{"compound": "rhombohedral Ag4Mn3O8(11-20) slab", "space_group": "R32, no. 155", "method": "r²SCAN+U", "remark": "may be polar", "E_surf [J/m²]": 1.05}
{"compound": "cubic ZrWTc2(331) slab", "space_group": "Fm-3m, no. 225", "method": "DFT (r2SCAN)", "E_surf [J/m²]": 2.96}
{"compound": "hexagonal Ba2Al2I(0001) slab", "space_group": "P6_3/mmc, no. 194", "method": "DFT (r2SCAN)", "E_surf [J/m²]": 0.33}
{"compound": "cubic FeCo(331) slab", "space_group": "Fd-3m, no. 227", "method": "DFT (r2SCAN)", "E_surf [J/m²]": 2.68}